{"formula": "tetragonal Hf5Pd", "sg": "P4/mmm", "xc": "HSE06", "formation energy per atom [eV atom⁻¹]": -0.22}
{"formula": "orthorhombic Mo3B4", "sg": "Immm", "xc": "r2SCAN", "formation energy per atom [eV atom⁻¹]": -0.43}